Simulation summary

As measured, bulk Bi2Te2Se (R-3m) has a band gap of 0.29 eV (maximum of Bi2Te3-Bi2Se3 alloy series, near this composition). At the r2SCAN+D3(BJ) level, a sheet of Bi2Te2Se (R3m) (1 layer) shows a calculated energy band gap of 1.4 eV.

According to PET-OMat-S (machine-learned potential), orthorhombic Fe4Pt2NiPdB4 (Amm2) has a bulk modulus B0 of 199 GPa.

According to DFT (r2SCAN), substitutional indium on the cadmium site (next to 6 Se) in cubic Cd4Se3S (Pm-3m) (12.5% In doping) has a cell parameter a of 5.649 Å, an avg. dopant–NN distance (6 neighbors) of 2.810 Å and a ΔV_atom/V_atom of 0.647 %.

According to DFT-PBE, a neutral Mo vacancy (site 2 of 2) in MoN (P63/mmc) (32-atom cell, N-rich) has a formation energy E_f of -0.8 eV.